gas-phase dissociative ionization e⁻ + MoOCl(NEt2) → MoO(NEt2) + Cl⁺ + 2 e⁻ by PBE0-D3(BJ)//ωB97X-D3(BJ) (remark: not checked against measurements; a ground state's spin is unsure) => thermodynamic threshold (T = 0 K) 17.40 eV
the gas-phase dissociative ionization e⁻ + SnEt → Sn⁺ + C2H5 + 2 e⁻ by ωB97M-V//ωB97X-D3(BJ) (remark: not checked against measurements) => thermodynamic threshold (T = 0 K) 9.08 eV
gas-phase dissociative electron attachment e⁻ + GeMe3(Me-amd) → GeMe2(Me-amd)⁻ + CH3, Me-amd: N,N'-dimethylacetamidinato by PBE0-D3(BJ)//ωB97X-D3(BJ) (remark: not checked against measurements) => thermodynamic threshold (T = 0 K) 1.69 eV
gas-phase dissociative ionization e⁻ + SiH2(nPr) → SiH(nPr) + H⁺ + 2 e⁻ by ωB97M-V//ωB97X-D3(BJ) (remark: not checked against measurements) => thermodynamic threshold (T = 0 K) 16.18 eV
gas-phase dissociative ionization e⁻ + Sn(vinyl) → Sn⁺ + C2H3 + 2 e⁻ by CCSD(T)//ωB97X-D3(BJ) (remark: not checked against measurements) => thermodynamic threshold (T = 0 K) 9.76 eV
gas-phase dissociative electron attachment e⁻ + Sn(SiMe3)Cl3 → Sn(SiMe3)Cl2⁻ + Cl by B2GP-PLYP-D3(BJ)//ωB97X-D3(BJ) (remark: not checked against measurements) => thermodynamic threshold (T = 0 K) 0.89 eV
gas-phase dissociative ionization e⁻ + Ga(NEtMe)2 → Ga(NEtMe)⁺ + NEtMe + 2 e⁻ by ωB97M-V//ωB97X-D3(BJ) (remark: not checked against measurements) => thermodynamic threshold (T = 0 K) 8.22 eV
gas-phase ion-pair formation e⁻ + AlH(OEt) → Al(OEt)⁺ + H⁻ + e⁻ by PBE0-D3(BJ)//ωB97X-D3(BJ) (remark: not checked against measurements) => thermodynamic threshold (T = 0 K) 9.46 eV
gas-phase ion-pair formation e⁻ + ZrCp2Me2 → ZrCpMe2⁺ + Cp⁻ + e⁻ by ωB97M-V//ωB97X-D3(BJ) (remark: not checked against measurements) => thermodynamic threshold (T = 0 K) 8.50 eV
ion-pair dissociation of gaseous B(CF3) into B⁺ and CF3⁻ by electron impact by r2SCAN-D4//ωB97X-D3(BJ) (remark: not checked against measurements) => thermodynamic threshold (T = 0 K) 10.30 eV
the gas-phase ion-pair formation e⁻ + Mo(MeCp)(CO) → Mo(CO)⁺ + MeCp⁻ + e⁻ by r2SCAN-D4//ωB97X-D3(BJ) (remark: not checked against measurements; a ground state's spin is unsure) => thermodynamic threshold (T = 0 K) 8.92 eV
reaction GeH2Cl2(g) + e⁻ → GeH2Cl(g) + Cl⁻(g) by B2GP-PLYP-D3(BJ)//ωB97X-D3(BJ) (remark: not checked against measurements) => thermodynamic threshold (T = 0 K) 0.55 eV
the gas-phase ion-pair formation e⁻ + MgCl(OSiMe3) → MgCl⁻ + OSiMe3⁺ (rearranged) + e⁻ by ωB97M-V//ωB97X-D3(BJ) (remark: not checked against measurements) => thermodynamic threshold (T = 0 K) 9.28 eV
ion-pair production in the gas phase (e + IrH2F2 → IrHF2⁺ + H⁻ + e) by B2GP-PLYP-D3(BJ)//ωB97X-D3(BJ) (remark: not checked against measurements) => thermodynamic threshold (T = 0 K) 12.41 eV
gas-phase dissociative electron attachment e⁻ + ScCl2(NHMe) → ScCl2 + NHMe⁻ by CCSD(T)//ωB97X-D3(BJ) (remark: not checked against measurements) => thermodynamic threshold (T = 0 K) 4.05 eV
gas-phase ion-pair formation e⁻ + SiH2Et2 → SiHEt2⁺ + H⁻ + e⁻ by ωB97M-V//ωB97X-D3(BJ) (remark: not checked against measurements) => thermodynamic threshold (T = 0 K) 9.59 eV